HgZn4STe4 in F222
functional: Stillinger-Weber (force field)
volume: 27.4 Å³/atom

WTaS₃Se in No. 6
functional: r²SCAN+D3(BJ)
volume: 19.3 Å³/atom

TiGe₂O₆ in No. 21
functional: LDA
volume: 16.9 Å³/atom

Sn₂VS₆ in No. 148
functional: r²SCAN+D3(BJ)
volume: 21.3 Å³/atom

ordered Sr₀.₈Ca₀.₂O in No. 87
functional: r2SCAN
volume: 16.5 Å³/atom

BaSe2O5 in C2/c
functional: r²SCAN+D3(BJ)
volume: 16.4 Å³/atom

AuScBaTe₃ in No. 11
functional: PBEsol
volume: 29.6 Å³/atom

MoTa in No. 129
functional: SevenNet-l3i5 (machine-learned potential)
volume: 16.9 Å³/atom

SnInAu₂ in No. 59
functional: r2SCAN
volume: 22.5 Å³/atom

ordered TiIn₁.₅Al₁.₅ in No. 47
functional: PBEsol
volume: 17.9 Å³/atom

ordered ScSi₁.₅Ge₁.₅ in No. 12
functional: HSE06
volume: 17.4 Å³/atom

InCuSeS in No. 1
functional: PET-OMat-S+D3(BJ) (machine-learned potential)
volume: 22.6 Å³/atom